Computed values

| crystal | space group | functional | result |
|---|---|---|---|
| CaSn(PO4)2 | P-3 | r²SCAN | first-neighbor distance r(P–O) 1.50 Å; first-neighbor distance r(Sn–O) 2.03 Å; first-neighbor distance r(Ca–O) 2.74 Å |
| NaCaUCl6 (sodium calcium uranium chloride) | P-31c | r²SCAN+U | first-neighbor distance r(Ca–Cl) 2.74 Å; first-neighbor distance r(U–Cl) 2.78 Å; first-neighbor distance r(Na–Cl) 2.89 Å |
| Ra2GdOsO6 | Fm-3m | r²SCAN | first-neighbor distance r(Os–O) 1.98 Å; first-neighbor distance r(Gd–O) 2.28 Å; first-neighbor distance r(Ra–O) 3.01 Å |
| GeSiON2 | Cm | r²SCAN | first-neighbor distance r(Si–O) 1.63 Å; first-neighbor distance r(Si–N) 1.71 Å; first-neighbor distance r(Ge–O) 1.75 Å |